Calculated properties

According to PET-OMat-S (machine-learned potential), monoclinic Li2CaI4 in No. 12 has a lowest optical phonon frequency at Γ (imaginary shown as negative) of 29.22 cm^-1.

According to HSEsol, B2 PdAl (+2.25% [110]/[001] shear strain) has a lowest optical phonon frequency at Γ (imaginary shown as negative) of 223.8 cm^-1.

At the PBEsol level, Tl2ThSnS4 in P2/m shows a lowest optical phonon frequency at Γ (imaginary shown as negative) of 29.58 cm^-1.

At the MACE-MPA-0 (machine-learned potential) level, tetragonal ZrMoN in No. 129 shows a lowest optical phonon frequency at Γ (imaginary shown as negative) of 121.9 cm^-1.

According to HSE06, Mg4IrCu in I422 (at 5 GPa) has a lowest optical phonon frequency at Γ (imaginary shown as negative) of 116.2 cm^-1.

According to PBEsol, monoclinic Sc4GeSe2O in No. 10 has a lowest optical phonon frequency at Γ (imaginary shown as negative) of 88.25 cm^-1.

According to HSE06, monoclinic MgB2SeS3 in No. 8 has a lowest optical phonon frequency at Γ (imaginary shown as negative) of 87.65 cm^-1.

At the rVV10 level, monoclinic TaWSe3S in No. 6 (-0.75% (001) biaxial strain) shows a lowest optical phonon frequency at Γ (imaginary shown as negative) of 57.94 cm^-1.